Calculated properties

| crystal | space group | functional | shear modulus [GPa] | Young's modulus [GPa] |
|---|---|---|---|---|
| Cu₆Mg₃Zn₄Al₄Se₁₆ | P1 | DFT (r2SCAN) | 26 | 70 |
| Co₈Al₇ | P4/m | DFT (r2SCAN) | 94 | 241 |
| MgTa₅N₆ | P6₃/mmc | DFT (r2SCAN) | 222 | 539 |
| Ni₆Cu₃InGa₂ | P3̄m1 | DFT (r2SCAN) | 69 | 183 |
| Sc₄Se₃SCl₄ | P2₁/m | r²SCAN+D4 | 19 | 47 |
| Fe₈AuB₈ | Immm | DFT (r2SCAN) | 144 | 360 |
| Li₂AgSb | F4̄3m | r²SCAN+rVV10 | 25 | 65 |
| Zn₂PtO₄ | P2/c | DFT (r2SCAN) | 58 | 156 |
| KS₉ | C2 | DFT-PBEsol | 2 | 5 |
| ZrCuGe | Pnma | DFT-PBEsol | 80 | 204 |
| Ge8Te7Se | R3m | r²SCAN+rVV10 | 28 | 66 |
| Cu₃O₄ | C2/m | r²SCAN+U+rVV10 | 36 | 98 |